Computed values

VAlO2 in #166 was studied in PBEsol, where its elastic constant C13 equals 120.5 GPa, its elastic constant C33 equals 530.3 GPa, its elastic constant C44 equals 87.93 GPa, its Poisson's ratio (Hill average) equals 0.287, its longitudinal speed of sound in a polycrystal equals 8.325 km/s and its transverse speed of sound in a polycrystal equals 4.550 km/s.
MgCd2S2Se in #119 was studied in PBEsol, where its lowest optical phonon at the zone centre (negative if imaginary) equals 47.77 cm⁻¹, its mean lattice thermal conductivity at 300 K equals 6.690 W/(m K), its lattice thermal conductivity across the c axis at 300 K equals 7.425 W/(m K) and its mean lattice thermal conductivity at 300 K with a single isotope of each element equals 6.854 W/(m K).